Computed values

formula, space group, functional, result
monoclinic Ta36InSi17C18, #8, r2SCAN meta-GGA, cell volume per atom 13.9 A^3/atom
cubic Ti7WN8(100), #225, "RPA, on RPBE's structures", CO adsorption energy (RPA) -1.26 eV
Ba2NiTiO6, P-3m1, r2SCAN+U, cell volume per atom 14.0 A^3/atom
Tl3Ta24S16, P-1, r2SCAN meta-GGA, cell volume per atom 19.8 A^3/atom